orthorhombic GeSe (100)/orthorhombic InSbS$_{3}$ (001)
functional: r²SCAN+rVV10 with HSE06 band edges
valence offset (film less substrate): 1.62 eV
conduction offset (film less substrate): 0.801 eV

R-3m CuGaO2(01-12) on Fm-3m MgO(100)
functional: r²SCAN+rVV10 with HSE06 band edges
valence offset (film less substrate): 2.12 eV
conduction offset (film less substrate): -2.13 eV

zinc-blende BN (110)/cubic CdSe (110)
functional: r²SCAN+rVV10 with HSE06 band edges
valence offset (film less substrate): -1.18 eV
conduction offset (film less substrate): 3.22 eV

rhombohedral RbHoS$_{2}$ (0001)/cubic GaAs (111)B
functional: r²SCAN+rVV10 with HSE06 band edges
remark: 4f levels left out
valence offset (film less substrate): -2.07 eV
conduction offset (film less substrate): -0.226 eV

orthorhombic AlGaN$_{2}$ (010) [wurtzite (10-10)]/cubic LaN (100), coincidence cell 2
functional: r²SCAN+rVV10 with HSE06 band edges
valence offset (film less substrate): -1.40 eV
conduction offset (film less substrate): 2.34 eV

high-temperature hexagonal BaAl$_{2}$O$_{4}$ (0001)/corundum-type Mg$_{4}$Nb$_{2}$O$_{9}$ (0001)
functional: r²SCAN+rVV10 with HSE06 band edges
valence offset (film less substrate): 0.224 eV
conduction offset (film less substrate): 0.613 eV

stannite-type Ag$_{2}$ZnSnS$_{4}$ (001)/orthorhombic SiS$_{2}$ (110), coincidence cell 2
functional: r²SCAN+rVV10 with HSE06 band edges
valence offset (film less substrate): 2.04 eV
conduction offset (film less substrate): -0.510 eV

cubic CeO$_{2}$ (111)/trigonal BaMg$_{2}$P$_{2}$ (0001)
functional: r²SCAN+rVV10 with HSE06 band edges
valence offset (film less substrate): -2.54 eV
conduction offset (film less substrate): -0.818 eV

cubic MgAl$_{2}$O$_{4}$ (110)/tetragonal InGaAs$_{2}$ (112) [zincblende (110)]
functional: r²SCAN+rVV10 with HSE06 band edges
valence offset (film less substrate): -3.87 eV
conduction offset (film less substrate): 2.84 eV

hexagonal TlInS$_{2}$ (10-12)/cubic Si (110)
functional: r²SCAN+rVV10 with HSE06 band edges
valence offset (film less substrate): 0.0700 eV
conduction offset (film less substrate): -0.262 eV

antifluorite K$_{2}$Te (111)/hexagonal BN (0001)
functional: r²SCAN+rVV10 with HSE06 band edges
valence offset (film less substrate): 2.64 eV
conduction offset (film less substrate): -0.0961 eV

R-3m LaSb5O12(10-14) on R-3 BaSnF6(01-12)
functional: r²SCAN+rVV10 with HSE06 band edges
valence offset (film less substrate): 3.75 eV
conduction offset (film less substrate): 0.700 eV

cubic K$_{2}$Se (110)/cubic LaN (100)
functional: r²SCAN+rVV10 with HSE06 band edges
valence offset (film less substrate): -1.54 eV
conduction offset (film less substrate): 0.783 eV

R-3m CuInO2(01-12) on P42/mnm SnO2(100)
functional: r²SCAN+rVV10 with HSE06 band edges
valence offset (film less substrate): 2.08 eV
conduction offset (film less substrate): 0.919 eV

I-42d AgInTe2(110) on Cm B4C(010)
functional: r²SCAN+rVV10 with HSE06 band edges
valence offset (film less substrate): 1.22 eV
conduction offset (film less substrate): -1.76 eV

cubic Cs$_{2}$TeBr$_{6}$ (100)/orthorhombic Bi$_{2}$GeO$_{5}$ (100)
functional: r²SCAN+rVV10 with HSE06 band edges
valence offset (film less substrate): 0.842 eV
conduction offset (film less substrate): -0.253 eV